{"formula": "CdIn2Te3Se", "sg": "P1", "xc": "r²SCAN+rVV10", "formation energy [eV atom⁻¹]": -0.53}
{"formula": "CaInGa4", "sg": "P6/mmm, hexagonal", "xc": "DFT (r2SCAN)", "first-neighbor distance r(Ga–Ga) [Å]": 2.68, "shortest In–Ga distance [Å]": 3.06, "shortest Ca–Ga distance [Å]": 3.25}
{"formula": "Hf3Ni2Si3", "sg": "Cmcm, orthorhombic", "xc": "DFT (r2SCAN)", "electric field gradient V_zz at Ni [×10²¹ V/m²]": 1.61, "asymmetry parameter η of the Ni EFG tensor": 0.08, "modulus of the nickel nuclear quadrupole coupling e²Qq/h [MHz]": 6.29, "Ni NQR frequency ν_NQR (highest line) [MHz]": 3.15}
{"formula": "orthorhombic perovskite CaCrO3", "xc": "r²SCAN+U", "electron occupation of the 3d subshell per chromium atom": 4.0, "occupied Cr 3d band centre relative to the VBM [eV]": -3.37, "electron occupation of the 2p subshell per oxygen atom": 5.0, "occupied O 2p band centre relative to the VBM [eV]": -3.04}
{"formula": "Ca8Pd2Ga", "sg": "Cm, monoclinic", "xc": "DFT (r2SCAN)", "shortest Ca–Pd distance [Å]": 3.00, "shortest Ca–Ga distance [Å]": 3.18}
{"formula": "BaAcAg4", "sg": "P6/mmm, hexagonal", "xc": "DFT (r2SCAN)", "5d-projected local density of states at the Fermi level per eV per barium atom": 0.83, "6d-projected local density of states at the Fermi level per eV per actinium atom": 1.42, "5f-projected local density of states at the Fermi level per eV per actinium atom": 0.15, "4d-projected local density of states at the Fermi level per eV per silver atom": 0.035}
{"formula": "Y2CuAgGa2", "sg": "P3m1, trigonal", "xc": "DFT (r2SCAN)", "optical reflectivity R at 450 nm [%]": 36, "optical reflectivity R at 550 nm [%]": 55, "optical reflectivity R at 633 nm [%]": 60, "optical reflectivity R at 650 nm [%]": 61}
{"formula": "HfZr4", "sg": "Imma", "xc": "DFT (r2SCAN)", "ρλ along the worst axis [×10⁻¹⁶ Ω m²]": 16.4}
{"formula": "Zn2InGa4", "sg": "Immm, orthorhombic", "xc": "DFT (r2SCAN)", "ρλ along the worst axis [×10⁻¹⁶ Ω m²]": 8.72}
{"formula": "Y2Ti3Sn4", "sg": "Pnma, orthorhombic", "xc": "DFT (r2SCAN)", "N(E_F) including spin-orbit coupling [per eV per atom]": 0.54}
{"formula": "C14H15N3O4S", "sg": "P-1, triclinic", "xc": "r²SCAN+rVV10 shifted to the HSE06 gap", "n(589 nm) at 36° from the b axis": 1.81, "principal index of refraction at λ = 589 nm with vibration direction 21° from c": 1.90, "n (λ = 589 nm, E nearly ⊥ bc)": 1.97}
{"formula": "CaZn2Ga2", "sg": "I4/mmm, tetragonal", "xc": "DFT (r2SCAN)", "mean Bader charge on calcium atoms [e]": 1.39, "mean Bader charge on zinc atoms [e]": -0.14, "mean Bader charge on gallium atoms [e]": -0.56}
{"formula": "Ca6Ag5Ge", "sg": "Cmmm", "xc": "DFT (r2SCAN)", "formation energy [eV atom⁻¹]": -0.36}
{"formula": "C19H16N2O2", "sg": "P-1, triclinic", "xc": "r²SCAN+rVV10", "hole effective mass along a direction 11° from [011] [m_0]": 17, "hole effective mass along a direction 12° from [01−1] [m_0]": 26}
{"formula": "Sc2MnSn2", "sg": "C2/m, monoclinic", "xc": "DFT (r2SCAN)", "electric field gradient V_zz at Mn [×10²¹ V/m²]": 2.47, "asymmetry parameter η of the Mn EFG tensor": 0.72, "modulus of the manganese nuclear quadrupole coupling e²Qq/h [MHz]": 19.7, "Mn NQR frequency ν_NQR (highest line) [MHz]": 5.46}
{"formula": "ScBC", "sg": "P6_3/mmc, hexagonal", "xc": "DFT (r2SCAN)", "mean imaginary part of the interband dielectric function from 800 to 2500 nm": 30}